rev-vdW-DF2 predicts that a neutral Nb(Mo) center in orthorhombic MoNb [Cmmm] (32-atom cell, Mo-rich) (remark: doubtful: it includes the strain energy of another functional's geometry) has a formation energy of 0.24 eV.
r2SCAN predicts that a (001)-oriented surface of cubic tantalum hemicarbide [Fd-3m] (4.4 Å film) has a surface energy of 2.44 J/m².
PBE+D3(BJ) gives a neutral Se vacancy (site 1 of 2) in Mo2SSe2Te [P3m1] (24-atom cell) (remark: doubtful) a net spin moment of the cell of 0.115 μB and a largest spin moment on one atom of 0.035 μB.
SCAN gives orthorhombic Hf2CSi [Imm2] a density of states within about 0.4 eV of the Fermi level of 0.625 states/eV per atom.
PBE0@PBE predicts that a (010)-oriented surface of orthorhombic Al3P2As [Imm2] (11.8 Å film) has an electron affinity of 3.96 eV.
LDA gives a (11-20)-oriented surface of wurtzite aluminum nitride (4.7 Å film) (remark: doubtful: it includes the strain energy of another functional's geometry) a surface energy of 2.64 J/m².
PBEsol predicts that the (001) surface of Ti4VCN4 [Immm] (14.9 Å film) has a density of states within about 0.2 eV of the Fermi level of 0.399 states/eV per atom.
PET-OMat-S (machine-learned potential) gives a (111)-oriented surface of L12 scandium trialuminide [Pm-3m] (11.8 Å film) a surface energy of 1.13 J/m².
PET-OMAD-S (machine-learned potential) gives orthorhombic W2TaTi [Cmm2] (remark: without LO-TO splitting) a highest zone-center phonon of 215 cm⁻¹.
revTPSS gives a neutral Nb(Hf) center in orthorhombic Nb3HfN4 [Imm2] (32-atom cell) a density of states within about 0.4 eV of the Fermi level of 0.286 states/eV per atom.
PBEsol0 predicts that F substituting for O (site 1 of 2) in NaLiNb2O6 [R3] (1 in 24) has a computed widest gap near the Fermi level of 4.492 eV, a computed gap between filled and empty levels of 1.522 eV, a net spin moment of the cell of 1 μB and a largest spin moment on one atom of 0.204 μB.
PBEsol predicts that a (11-20)-oriented surface of WC-type vanadium carbide (5.6 Å film) has a work function of 3.72 eV. Measurements on VC (Fm-3m) find a work function of 3.85 eV (298 K).
LDA predicts that a (11-20)-oriented surface of trigonal AlGa2Sb3 [P3m1] (4.3 Å film) has a surface energy of 0.57 J/m².
SevenNet-l3i5 (machine-learned potential) predicts that monoclinic Ga3AlSc2N6 [C2/m] has an elastic Debye temperature of 620.5 K.
SevenNet-0 (machine-learned potential) predicts that hexagonal SiAs2O7 [P6_3/m] has a volume of 13.4 Å³ per atom.
PBEsol gives a (11-20)-oriented surface of hexagonal TiWC2 [P-6m2] (5.4 Å film) (remark: doubtful: the k-mesh, or the interpolation on it, may be too coarse) a density of states within about 0.2 eV of the Fermi level of 0.474 states/eV per atom.
PBEsol predicts that a neutral Hf(i) center in monoclinic hafnium oxide [P2_1/c] (24-atom cell, Hf-rich) (remark: doubtful: it includes the strain energy of another functional's geometry) has a formation energy of 4.97 eV.
rev-vdW-DF2 predicts that a neutral V(H) center in brucite-type H2NiO2 (under +0.75% of biaxial strain in the (0001) plane, 45-atom cell) has a computed widest gap near the Fermi level of 0.617 eV and a computed gap between filled and empty levels of 0.000 eV. In the lab, H2NiO2 (P-3m1) shows an optical gap of 3.7 eV (approximate, p-type, discharged electrode material, optical absorption).
PBEsol gives monoclinic PdPt3GeSi3 [Pm] a lattice constant a of 5.618 Å, a lattice constant b of 3.591 Å, a lattice constant c of 6.017 Å and a β of the conventional cell of 90.12 °.
PBEsol gives a neutral Zr vacancy (site 2 of 2) in HfZr3O8 [I-42m] (24-atom cell, from the pure elements) a formation energy of 16.96 eV.
PBEsol+D3(BJ) predicts that a neutral Al(La) center in tetragonal AlLaSi [I4_1md] (30-atom cell, from the pure elements) (remark: doubtful: it includes the strain energy of another functional's geometry) has a formation energy of 4.40 eV.
SevenNet-l3i5 (machine-learned potential) gives a Sn(Ga) center in tetragonal GaNO4 [I-4] (1 in 4) a substitution energy of 0.83 eV.
PW91 gives a (100)-oriented surface of beta-lithium gallate (10.8 Å film) an ionization energy of 5.73 eV.
RPBE predicts that monoclinic aluminum tantalate [C2/c] (remark: doubtful: it includes the strain energy of another functional's geometry) has a formation energy of -2.64 eV per atom.